HISS predicts that oxygen vacancy with incorporated hydrogen near the interface of amorphous SiO$_{2}$ on amorphous InGaZnO$_{4}$, model 2 (z = 1.7 Å into amorphous SiO$_{2}$, with z = 0 at interface 1) (remark: one site in one model; includes a wider rearrangement of the stack; the passivant doesn't stay bonded at the defect; an unsure charge correction; not checked against measurements) has a reaction energy for defect passivation using H$_{2}$ molecules as source or sink of atoms, Fermi level at the middle of the amorphous InGaZnO$_{4}$ band gap (exothermic negative) of -2.29 eV.
r²SCAN gives substitutional titanium (Ti_Ga) with additional hydrogen near the a-HfO$_{2}$/a-InGa$_{3}$Zn$_{2}$O$_{8}$ heterointerface (z = 3.0 Å into amorphous InGa$_{3}$Zn$_{2}$O$_{8}$, with z = 0 at interface 1) (remark: one site in one model; includes a wider rearrangement of the stack; not checked against measurements) a reaction energy for defect passivation using H$_{2}$ molecules as source or sink of atoms, Fermi level at the middle of the amorphous InGa$_{3}$Zn$_{2}$O$_{8}$ band gap (exothermic negative) of -1.76 eV.